DFT results

With HSE06, we obtain for a Cd dopant on a Zn site in zinc-blende ZnTe (chemical potentials referenced to the elemental phases) (remark: not checked against measurements) a formation energy ΔE$_{f}$ with the Fermi level at the center of the bandgap of 0.28 eV, a most stable charge state with the Fermi level at midgap of 0.00 e and an E$_{f}$(q = 0, E$_{F}$ = E$_{VBM}$) of 0.28 eV.

With HSE06, we obtain for a Ca dopant on a Mg site in ordered Mg$_{0.125}$Zn$_{0.875}$Se (F-43m) (ordered structure, atoms exchanged with the bulk elements) (remark: not checked against measurements) a formation energy ΔE$_{f}$ with the Fermi level at the center of the bandgap of -0.30 eV, a most stable charge state with the Fermi level at midgap of 0.00 e and an E$_{f}$(q = 0, E$_{F}$ = E$_{VBM}$) of -0.30 eV.

With rev-vdW-DF2 with HSE06 band edges, we obtain for Li on Ge's site in diamond-cubic Ge (Fd-3m) (with the pure elements as reservoirs) (remark: an unsure finite-size correction; not checked against measurements) a formation energy ΔE$_{f}$ with the Fermi level at the center of the bandgap of 1.41 eV and a most stable charge state with the Fermi level at midgap of -3 e.

With r2SCAN with HSE06 band edges, we obtain for H at an interstitial site in ordered inverse spinel zinc orthostannate (P4$_{1}$22) (chemical potentials referenced to the elemental phases) (remark: a lower state may be missing; not checked against measurements) a formation energy ΔE$_{f}$ with the Fermi level at the center of the bandgap of -0.81 eV and a most stable charge state with the Fermi level at midgap of 1 e.

With rev-vdW-DF2 with HSE06 band edges, we obtain for Bi on Ta's site in ferroelectric LiTaO3 (R3c) (with the pure elements as reservoirs) (remark: not checked against measurements) a formation energy ΔE$_{f}$ with the Fermi level at the center of the bandgap of 7.95 eV and a most stable charge state with the Fermi level at midgap of 0.00 e.

With r2SCAN with HSE06 band edges, we obtain for vanadium (V, which isn't a vacancy) on Si's site in zinc-blende GeSi (F-43m) (with the pure elements as reservoirs) (remark: not checked against measurements) a formation energy ΔE$_{f}$ with the Fermi level at the center of the bandgap of 1.76 eV and a most stable charge state with the Fermi level at midgap of -1 e.

With r2SCAN with HSE06 band edges, we obtain for Na at an interstitial site in rhombohedral barium titanate (chemical potentials referenced to the elemental phases) (remark: a lower state may be missing; not checked against measurements) a formation energy ΔE$_{f}$ with the Fermi level at the center of the bandgap of 1.80 eV and a most stable charge state with the Fermi level at midgap of 1 e.

Calculations on Pb on Ge's site in Ge4Se3S (P-1) (an ordered alloy, on the 2i site with 1 S + 2 Se neighbours at a mean 2.53 Å, with the pure elements as reservoirs) with r2SCAN+rVV10 with HSE06 band edges (remark: not checked against measurements) yield a formation energy ΔE$_{f}$ with the Fermi level at the center of the bandgap of -0.76 eV and a most stable charge state with the Fermi level at midgap of 0.00 e.

With r2SCAN with HSE06 band edges, we obtain for a Se dopant on a N site in ordered In$_{0.125}$Al$_{0.875}$N (Cm) (chemically ordered alloy, 2a site, 4 Al neighbors, mean bond length 1.94 Å, elemental reservoirs) (remark: not converged with the cell's size; not checked against measurements) a formation energy ΔE$_{f}$ with the Fermi level at the center of the bandgap of 2.05 eV and a most stable charge state with the Fermi level at midgap of 1 e.

Calculations on interstitial Pd in As2Se3 (C2/m) (with the pure elements as reservoirs) with HSE06 (remark: a lower state may be missing; a hybrid suits this metal reservoir poorly; not checked against measurements) yield a formation energy ΔE$_{f}$ with the Fermi level at the center of the bandgap of -0.10 eV, a most stable charge state with the Fermi level at midgap of 0.00 e, an E$_{f}$(q = +2, E$_{F}$ = E$_{VBM}$) of -0.47 eV and an E$_{f}$(q = 0, E$_{F}$ = E$_{VBM}$) of -0.10 eV.

Calculations on a Ca dopant on an Al site in yttrium aluminum garnet (YAG) (site 16a, first shell 6 × O at 1.92 Å on average, μ$_{i}$ = μ$_{i}$(elemental)) with HSE06 (remark: not checked against measurements) yield a formation energy ΔE$_{f}$ with the Fermi level at the center of the bandgap of 2.30 eV, a most stable charge state with the Fermi level at midgap of -1 e, an E$_{f}$(q = +1, E$_{F}$ = E$_{VBM}$) of 3.66 eV and an E$_{f}$(q = -1, E$_{F}$ = E$_{VBM}$) of 5.44 eV.

Calculations on a Co dopant on a Bi site in rhombohedral bismuth telluride (chemical potentials referenced to the elemental phases) with r2SCAN+rVV10 with HSE06 band edges (remark: not checked against measurements) yield a formation energy ΔE$_{f}$ with the Fermi level at the center of the bandgap of 1.38 eV and a most stable charge state with the Fermi level at midgap of -1 e.